Computed values

monoclinic Zn₂CdBeSe₄ (Cm); DFT-r2SCAN; static dielectric constant κ: 9.5
tetragonal InCu₂Mg₃ (P4/mmm), (001) in-plane biaxial strain of +1.5%; DFT-HSE06 (remark: doubtful: this method may have relaxed the cell to another structure than the given one; without LO-TO splitting); highest Γ-point phonon frequency: 265 cm⁻¹
monoclinic Cd₂ZnPbSe₂Te₂ (Cm); DFT-PBEsol; directionally averaged hole effective mass (harmonic mean): 0.435 m_e; shear modulus (VRH average): 12.90 GPa; Hill-averaged Young's modulus: 34.64 GPa; maximum zone-centre phonon frequency ω_max of the modelled cell: 207.9 cm⁻¹; enthalpy of mixing ΔH_mix from the Cm end members PbCd₃Se₂Te₂ and PbZn₃Se₂Te₂: -8.524 meV/atom; ν_H: 0.343
trigonal TlCdRbCl₆ (P312), lattice parameters set to CsCdTlCl₆ values; DFT (LDA); minimum optical phonon frequency ω_min at the Γ point (imaginary modes negative): 41.99 cm⁻¹
trigonal Al₈La₃Ba (P3m1); DFT (LDA) (remark: doubtful: it includes the strain energy of another functional's geometry); formation enthalpy: -0.40 eV/atom
tetragonal ordered CdSn₀.₅Si₀.₅Bi₂ (I-4); DFT (LDA); incompressibility: 43 GPa
rhombohedral ordered In₀.₈Ga₀.₂As₀.₄Sb₀.₆ (R3m); DFT-HSE06; calculated E_g: 0.00 eV
rhombohedral Zr₃ON (R32); HSE12; calculated E_g: 0.00 eV
cubic GaCoHfMg (F-43m), lattice parameters set to MgHfRhGa values; DFT-PBEsol; electronic DOS in a window of about ±0.2 eV centered on the Fermi energy: 0.601 states/eV per atom; Fermi velocity averaged over the Fermi surface: 3.213 10⁵ m/s; spin polarization around the Fermi energy: -32.02 %; largest on-site spin moment: 0.560 μB
hexagonal Nb₂HfN₃ (P-6m2); DFT-PBEsol; volume: 10.7 Å^3/atom
β-tungsten trioxide (Pbcn), under 9 GPa pressure; DFT-r2SCAN (remark: doubtful: two programs disagree under PBEsol); calculated E_g: 2.05 eV; vs measured: WO3 (monoclinic) at ambient pressure: band gap 2.6 eV (approximate value)
HfRhPtPd (Pmmm); DFT-r2SCAN; volume: 15.6 Å^3/atom
In2SnPb (I-4m2), +2% uniaxial strain along [010]; DFT (LDA); minimum optical phonon frequency ω_min at the Γ point (imaginary modes negative): 56.44 cm⁻¹
rhombohedral SnPbSe₂ (R3m); DFT-PBEsol; calculated E_g: 0.28 eV
Hf2NbAu (P4/mmm); DFT-HSE06; electronic DOS in a window of about ±0.4 eV centered on the Fermi energy: 0.795 states/eV per atom; maximum zone-centre phonon frequency ω_max of the modelled cell: 197.7 cm⁻¹
tetragonal V₂Sr₃O₆ (I4/mmm); DFT-PBEsol; electronic DOS in a window of about ±0.4 eV centered on the Fermi energy: 0.431 states/eV per atom; spin polarization around the Fermi energy: 43.24 %; largest on-site spin moment: 0.960 μB
rhombohedral ordered Ge₃.₅Si₂.₅C (R3m); optB88-vdW; calculated E_g: 0.00 eV
CsRbAuP (P21/m); AK13; directionally averaged hole effective mass (harmonic mean): 1.822 m_e
ε-tricobalt nitride, (11-20) in-plane biaxial strain of -1.5%; PET-OMat-S (machine-learned potential); minimum optical phonon frequency ω_min at the Γ point (imaginary modes negative): 141.1 cm⁻¹
Ti3Nb3Al2C4 (P3m1); DFT-PBEsol; formation enthalpy: -0.76 eV/atom
Cs2SnP2 (Ibam); MS-PBEl (remark: doubtful); m_e*: 0.27 m_e
rhombohedral BiTlLi₂Br₆ (R-3); DFT-HSE06; minimum optical phonon frequency ω_min at the Γ point (imaginary modes negative): 27.71 cm⁻¹
rhombohedral ordered Mg₀.₂Cd₀.₄Hg₀.₄Te (R3m), biaxially strained by +2% in the (0001) plane, cell otherwise fixed; DFT-r2SCAN (remark: without LO-TO splitting); highest Γ-point phonon frequency: 246 cm⁻¹
LiNbO2 (P63/mmc), -2% uniaxial strain along [11-20]; DFT-HSE06; calculated E_g: 2.27 eV